{"compound": "BaSn2Te3", "space_group": "P-3m1", "system": "(11-20) surface, 9.2 Å film", "method": "PBEsol", "calculated band gap E_g [eV]": 1.12}
{"compound": "CuIrGeS4", "space_group": "Imma, No. 74", "system": "V_Ge^0, supercell of 28 atoms", "method": "r2SCAN", "average displacement of first-nearest-neighbor atoms away from the defect site [Å]": 0.022, "maximum host-atom displacement [Å]": 0.148}
{"compound": "Zr2MoCu", "space_group": "P4/mmm, No. 123", "system": "(110) slab, 7.1 Å thick film", "method": "r2SCAN", "surface formation energy [J/m²]": 1.95}
{"compound": "NaCdSbS3", "space_group": "C2/c, No. 15", "system": "V_Cd^0 (site 1 of 2), 24-atom supercell, referenced to the pure elements", "method": "PET-OMat-S (machine-learned potential)", "energy of formation [eV]": 2.98}
{"compound": "NbMo2Se6", "space_group": "Cm, No. 8", "system": "2D sheet, 2 layers thick", "method": "r2SCAN+D3(BJ)-ATM", "cleavage energy E_cl [J/m²]": 0.38}
{"compound": "Ag3Te", "space_group": "Pm-3m, No. 221", "system": "(311) slab, 7.7 Å thick film", "method": "r2SCAN", "mean distance to the closest neighbouring atom [Å]": 2.705, "film thickness (nucleus to nucleus) [Å]": 8.425, "minimum nearest-neighbour distance [Å]": 2.629}
{"compound": "HfRhNiSn", "space_group": "F-43m, No. 216", "system": "(110) slab, 6.7 Å thick film", "method": "HSE06", "remark": "doubtful: it includes the strain energy of another functional's geometry", "surface formation energy [J/m²]": 1.53}
{"compound": "Sc3Cu2Ga9", "space_group": "Immm, No. 71", "system": "V_Cu^0, 42-atom supercell, referenced to the pure elements", "method": "PBEsol", "energy of formation [eV]": 0.56}
{"compound": "Sc4Pt2AgZn", "space_group": "R-3m, No. 166", "system": "(11-20) slab, 4.7 Å thick film", "method": "HSE06", "vacuum work function [eV]": 3.56}
{"compound": "NaCrSi2O6", "space_group": "C2/c", "system": "neutral Na-on-Cr antisite, 40-atom cell", "method": "DD-r2SCANH", "remark": "doubtful", "calculated largest energy gap near the Fermi level [eV]": 2.724}
{"compound": "Ba3Fe2SnO9", "space_group": "P4/mmm", "system": "neutral Ba vacancy (site 2 of 2), 30-atom cell", "method": "r2SCAN-L", "electronic DOS in a window of about ±0.4 eV centered on the Fermi energy [states/eV per atom]": 0.297, "spin polarization near E_F [%]": -29.20, "total spin moment m_s of the cell [μB]": 15.13, "largest atomic spin magnetic moment [μB]": 2.903}
{"compound": "ScFeC2", "space_group": "P4/nmm, No. 129", "system": "(100) slab, 9.9 Å thick film", "method": "HSE06", "calculated band gap E_g [eV]": 0.00}
{"compound": "BaGa4O7", "space_group": "Pmn21, No. 31", "method": "BEEF-vdW", "calculated largest energy gap near the Fermi level [eV]": 2.820, "calculated energy separation between the highest filled and lowest empty states [eV]": 2.820}
{"compound": "CoAg3Cu2", "space_group": "C2/m, No. 12", "system": "(100) slab, 12.3 Å thick film", "method": "r2SCAN", "total magnetic moment per atom [Bohr magnetons per atom]": 0.30}
{"compound": "Mg2CdSe2Te", "space_group": "Cmc21, No. 36", "system": "(100) slab, 19.6 Å thick film", "method": "HSEsol", "calculated E_g (direct) [eV]": 2.883}
{"compound": "tricopper germanide", "space_group": "I4/mmm, No. 139", "system": "(100) slab, 3.7 Å thick film", "method": "r2SCAN+SOC", "electronic DOS in a window of about ±0.2 eV centered on the Fermi energy [states/eV per atom]": 0.346}
{"compound": "CsCl-type NiMn", "system": "Hf_Ni, site fraction 1/16", "method": "r2SCAN", "unit cell dimension a [Å]": 2.939, "average distance from the impurity site to the 8 nearest atoms [Å]": 2.610, "volumetric strain based on volume per atom [%]": 2.002}
{"compound": "SrAu2ZnSn", "space_group": "I-4m2, No. 119", "system": "(100) slab, 6.6 Å thick film", "method": "r2SCAN", "remark": "doubtful", "electronic DOS in a window of about ±0.2 eV centered on the Fermi energy [states/eV per atom]": 0.500}
{"compound": "SnGeSi14", "space_group": "Cm, No. 8", "system": "V_Si^0 (site 13 of 14), 48-atom supercell, referenced to the pure elements", "method": "mBEEF", "remark": "doubtful: it includes the strain energy of another functional's geometry", "energy of formation [eV]": 4.21}
{"compound": "AgMnSe2", "space_group": "P-3m1, No. 164", "system": "(10-10) slab, 9.8 Å thick film", "method": "r2SCAN", "vacuum work function [eV]": 5.53}
{"compound": "Sc3Co2RhPt6", "space_group": "C2/m, No. 12", "method": "HISS", "total magnetic moment per atom [Bohr magnetons per atom]": 0.44}
{"compound": "V6Cr4MoIn", "space_group": "Immm", "method": "HSE06", "formation energy from the elements [eV atom⁻¹]": 0.31}
{"compound": "In2TeSe", "space_group": "R-3m, No. 166", "system": "Se_In^0, supercell of 28 atoms", "method": "r2SCAN", "electronic DOS in a window of about ±0.4 eV centered on the Fermi energy [states/eV per atom]": 0.398}
{"compound": "Pb3SeTe2", "space_group": "Pmmn, No. 59", "system": "(010) slab, 6.4 Å thick film", "method": "SG4", "remark": "doubtful: it includes the strain energy of another functional's geometry", "surface formation energy [J/m²]": 0.14}